| Crystal | Case | Functional | Remark | Result |
|---|---|---|---|---|
| MgCp2 adsorbed on amorphous HfO2 with 6.7 F per nm² | 0.84 intact molecules per nm² | r2SCAN+rVV10 | partly dissociated, with a bond stretched by over 18%; one small patch, and a learned potential made the glass; the surface is metastable, as it has a lower form; a bond of the surface opens | Bader charge on the adsorbate (net, positive for electron loss) 0.26 e; adsorbate-induced shift of the vacuum level 0.14 eV |
| (101) surface of α-cristobalite SiO2 with 4.9 Q³ silanols/nm² | band of the Si-O stretch of OH bonded to Si (mixed with the motion of the slab's own bonds; the higher in wavenumber of 2 such; 2 modes per cell) at the reacting site before the step O-HfCl3* + N2H4 → O-HfCl2(NHNH2)* + HCl (earlier: HfCl4 binds at O-H and loses Cl as HCl), simulation cell of 1.6 nm² | r2SCAN+rVV10 | - | average length of the stretching bonds 1.615 Å; axial component of the bond's Cartesian interatomic force constant 28.7 eV/Å²; proportion of the band due to the named motion 70 % |